Computed values

hexagonal Zr3S (P-6m2, no. 187) / PET-OMAD / isochoric thermal pressure coefficient γV (ML potential, 300 K) 2.09 MPa/K
orthorhombic LiMg2Pt3Sb3 (Imm2, no. 44) / r2SCAN / spectral width of the transparent region above the lowest plasmon frequency 0.00 eV / photon-energy span of the hyperbolic band 0.00 eV / CIELAB chroma C*ab 56 / L* 79 / a* (CIE 1976 L*a*b*) 13 / b* color value (+ yellow, − blue) 55
hexagonal LaAcPt2Si2 (P-6m2, no. 187) / PBEsol / Allen–Dynes logarithmic average frequency 10.6 meV / λL (clean limit) 68 nm / intrinsic coherence length ξ0 39 nm / superconducting gap anisotropy on the Fermi surface 44 % / λep⟨(ħω)²⟩ 223 meV²
cubic PoTe (Fm-3m, no. 225) / r2SCAN+rVV10 / volume per atom 34.2 Å³ per atom
monoclinic Y2C2Se (C2/m, no. 12) / r2SCAN+rVV10 / lowest principal plasma energy 2.43 eV / flat-surface solar absorptance 49 % / negative of the ratio of the real to the imaginary part of the permittivity at 633 nm 0.00 / reflectivity at 633 nm 39 % / luminous transmittance in daylight (10 nm film) 79 % / difference in %R between polarizations (λ = 633 nm) 73 points
rhombohedral Sr2GaNbO6 (R-3, no. 148) / DD-r2SCANH with spin-orbit coupling / Eg^dir − Eg (DD-r2SCANH) 0.00 eV
RbKSn4 (Imm2) / r2SCAN / photon-energy span of the hyperbolic band 0.00 eV / CIELAB chroma C*ab 7 / L* 73 / a* (CIE 1976 L*a*b*) -1 / b* color value (+ yellow, − blue) -7 / lowest principal plasma energy 2.27 eV
ThS (Fm-3m) / r2SCAN, intrinsic part, bands filled at 300 K / spin Hall conductivity (r2SCAN) -186 ħ/e S/cm / collinear spin Hall conductivity from r2SCAN with spins parallel to the spin current 0 ħ/e S/cm
hexagonal Rb6ZnS4 (P63mc, no. 186) / r2SCAN+rVV10 / magnetization M 0.00 μ_B/atom
orthorhombic Tl3(BH4)Cl2 (Amm2, no. 38) / vdW-DF-cx / mass density 6.04 g/cm³
YbNiAl4 (Cmcm) / phonons alone in r2SCAN, at 300 K / electron MFP at 300 K from r²SCAN 17.8 nm
monoclinic CdSb8As (Cm, no. 8), treated as non-magnetic / r2SCAN+rVV10 / E_f 0.04 eV per atom
tetragonal Cs2GeBr2F4 (I4/mmm, no. 139), window: 120 400 / PBEsol / maximum zone-center phonon frequency without the nonanalytic correction 554 cm^-1
Ba(BH4)Br (R3m) / r2SCAN+rVV10 / highest piezoelectric coupling k² for thickness-longitudinal vibration 15.2 % / e33,max 0.51 C m⁻²
orthorhombic La2BeSi5 (Amm2, no. 38) / r2SCAN+rVV10 / magnetization M 0.00 μ_B/atom
rhombohedral KPbHS2 (R3m, no. 160) / HSE06 / calculated band gap Eg 2.65 eV
hexagonal MgCu2Al (P63/mmc, no. 194) / r2SCAN / flat-surface solar absorptance 30 % / negative of the ratio of the real to the imaginary part of the permittivity at 250 nm 1.04 / reflectivity at 250 nm 60 % / luminous transmittance in daylight (10 nm film) 18 % / difference in %R between polarizations (λ = 250 nm) 6 points / second-highest principal plasma energy divided by the highest 1
rhombohedral PbBi2Te2 (R-3m, no. 166) / r2SCAN+rVV10 / mass density 8.71 g/cm³ / energy relative to the most stable decomposition products 165 meV/atom / E_coh per atom 2.77 eV per atom / density of states at the Fermi level 0.74 per eV per atom
cubic AuGa2 (Fm-3m, no. 225) / r2SCAN / magnetization M 0.00 μ_B/atom
RbSbS2 (C2/c) / r2SCAN+rVV10 (remark: without LO-TO splitting) / maximum zone-center phonon frequency (no LO-TO splitting) 337 cm^-1
TlSbSe2 (R3m) / HSE06 / calculated minimum vertical gap between the valence and conduction bands 0.36 eV; vs measured: TlSbSe2 (monoclinic, P21): band gap = 0.82 eV (single crystal)
trigonal Mg6Ta2CdC (P-3m1, no. 164) / r2SCAN / flat-surface solar absorptance 23 % / negative of the ratio of the real to the imaginary part of the permittivity at 532 nm 1.30 / reflectivity at 532 nm 78 % / luminous transmittance in daylight (10 nm film) 22 %
hexagonal ScMo2GaB4 (P-6m2, no. 187) / isotropic Eliashberg theory in PBEsol / superconducting Tc within the isotropic approximation to Eliashberg theory 0.0 K
CuInGeSe4 (I-4) / r2SCAN / highest hole effective mass in any crystal direction 0.88 m0 / VB1–VB2 splitting at the VBM 0.07 eV / minimum interband spacing to the next-higher band over near-edge electron states 1.15 eV / minimum VB1–VB2 splitting over states near the VBM 0.00 eV / energy separation between the CBM and the opposite-spin conduction band edge 0.00 eV / magnitude of the exchange splitting of the valence band edge 0.00 eV
rhombohedral Na3NbO4 (R3m, no. 160) / PBEsol, harmonic / lowest Γ-point optical phonon frequency (PBEsol, negative if imaginary) 47 cm^-1 / highest Γ-point phonon frequency without LO-TO splitting (PBEsol) 776 cm^-1 / PBEsol frequency of the softest cell-doubling mode (negative values denote imaginary modes) -111 cm^-1 / largest imaginary phonon frequency from PBEsol (shown as negative, 0 if none) -111 cm^-1 / upper edge of the PBEsol phonon spectrum 805 cm^-1
rhombohedral BaSrCu2 (R3m, no. 160) / r2SCAN / ρ(300 K) 25.7 micro-ohm cm
hexagonal Mg2Hg (P-62m, no. 189) / PBEsol / 300 K nanowire resistivity for a square cross section 8 nm on a side 20.7 micro-ohm cm
trigonal B2SeS (P3m1, no. 156) / r2SCAN / m*e along the lightest axis 0.35 m0 / electron effective mass in the heaviest direction 1.37 m0 / electron DOS mass 3.15 m0 / splitting between the lowest and next conduction bands at the conduction band minimum 0.91 eV / minimum interband spacing to the next-higher band over near-edge electron states 0.54 eV / smallest principal effective mass of holes 0.32 m0
orthorhombic LaTeCl (Pnma, no. 62) / r2SCAN+rVV10 / frequency of the softest optical mode at the Brillouin-zone center 62 cm^-1 / top of the phonon spectrum at Γ with the LO–TO correction applied 223 cm^-1
orthorhombic La3LuSe6 (Pnnm, no. 58) / r2SCAN, of the electrons alone, at long wavelengths / refractive index anisotropy (Δn) 0.056 / optical index n 2.800
hexagonal Li2IrPt (P-6m2, no. 187) / r2SCAN+rVV10 / mass density 12.57 g/cm³ / energy relative to the most stable decomposition products 16 meV/atom / E_coh per atom 4.63 eV per atom / density of states at the Fermi level 0.50 per eV per atom
rhombohedral Li2BC (R-3m, no. 166) / r2SCAN / mass density 1.52 g/cm³ / E_coh per atom 4.56 eV per atom / density of states at the Fermi level 0.128 per eV per atom